rhombohedral MgCaS2 (space group R-3m) / DFT (r2SCAN) / elongation of the equilibrium crystal shape: 1 / flatness of the equilibrium crystal habit: 1 / fraction of the Wulff shape covered by the predominant {hkl} family: 100 % / Wulff-averaged surface energy: 0.48 J/m² / degree of sphericity of the equilibrium crystal habit: 0.81
Ba7HoAl16O32 (space group P1) / r2SCAN0 / cell volume per atom: 14.5 Å^3/atom
monoclinic USb2O6 (space group C2/m) / r2SCAN+rVV10 / theoretical density: 7.26 g/cm3 / signed distance to the hull of all other phases (positive above): 7 meV per atom / E_coh per atom: 5.47 eV/atom
(114)-oriented tetragonal GaPt7Ca2P3 surface (space group I-4m2) / DFT (r2SCAN) / workfunction: 4.60 eV
orthorhombic La5Te3 (space group Pnma) / DFT (r2SCAN) / cell volume per atom: 32.4 Å^3/atom
Ta3SiC2 (space group P63/mmc), neutral Si vacancy, Si-rich / DFT (r2SCAN) / formation energy E_f: 0.62 eV
Al2GeTe (space group I-42d) / r2SCAN+rVV10 / cell volume per atom: 26.5 Å^3/atom
(111)-oriented triclinic Mo7Zr4TeO32 surface (space group P1) / DFT (r2SCAN) (remark: perhaps lowered by a distortion) / γ_surf: 0.78 J/m²
SrYCuTe3 (space group Cmcm) / hybrid DFT (HSE06) / calculated minimum direct band gap: 1.55 eV / calculated electronic band gap Eg with SOC included: 1.03 eV / theoretical density: 5.76 g/cm3 / signed distance to the hull of all other phases (positive above): -19 meV per atom
triclinic Sn6TiLa17O36 (space group P1) / DFT (r2SCAN) (remark: the magnetic order is undecided) / maximum local magnetic moment: 0.54 μ_B / volume magnetization μ0M: 0.01 T / energy gain of the FM state over the most stable alternative spin configuration: 0.0 meV per magnetic atom
hexagonal TaRaS3 (space group P63/mmc) / r2SCAN+rVV10 / magnetization M: 0.00 μB per atom
tetragonal ReTa2B2 (space group P4/mbm) / DFT (r2SCAN) / theoretical density: 15.89 g/cm3 / signed distance to the hull of all other phases (positive above): -37 meV per atom / E_coh per atom: 7.94 eV/atom / density of states at the Fermi level: 0.30 per eV per atom